Pt incorporated on the Ag sublattice in Y₂AgSn in P4/mmm (with 25% platinum) was studied in r²SCAN+SOC, where its density of states within about 0.4 eV of the Fermi energy equals 0.624 states/eV per atom.
Co₅Ni₂Al₅ in C2 was studied in HSE06 (remark: doubtful: the cells may be in different spin or electronic states, so their differences needn't come from the stated change), where its density of states within about 0.4 eV of the Fermi energy equals 0.271 states/eV per atom, its spin polarization around the Fermi energy equals -36.02 % and its maximum local spin moment equals 1.971 μB.